DFT results

Within PBEsol ΔSCF on r2SCAN+rVV10 geometries, a surface C atom (bonded to 3 H, and to B of the adsorbate; 0.3 Å below the adsorbate-free surface's top heavy atom) beside reacted BCl3 (split into CH3BCl2 (with CH3 from the slab, with no bond to the surface) and Cl (on Si)) on a-SiO2 carrying 2.1 trimethylsilyloxy groups and 2.1 OH per square nanometre (coverage 0.69 per nm²) (remark: its lab check passed, but had no case like this; one small patch, and a learned potential made the glass; the surface is metastable, as it has a lower form; other products may be lower) is found to have a BE(C 1s) relative to E_vac of the surface prior to adsorption (single-line experimental calibration) of 289.35 eV.